La4B3C4 (space group P2/m) | r2SCAN meta-GGA | wavelength at the reflectance minimum: 440 nm | reflectance at the dip: 27 %
Ag₃Sc₄ (space group I4/mmm) | r2SCAN meta-GGA | shortest Sc–Ag bond length: 2.87 Å
Co₂O₇C₂ (space group C2) | HSE06 hybrid DFT | theoretical VBM–CBM gap: 3.10 eV
Pt₆Ca₂As (space group C2/m) | r2SCAN meta-GGA | absorptive part of the interband relative permittivity at 0.5 eV: 56 | absorptive part of the interband relative permittivity at 0.75 eV: 44 | absorptive part of the interband relative permittivity at 1 eV: 42 | absorptive part of the interband relative permittivity at 1.25 eV: 39 | absorptive part of the interband relative permittivity at 1.5 eV: 33 | absorptive part of the interband relative permittivity at 2 eV: 17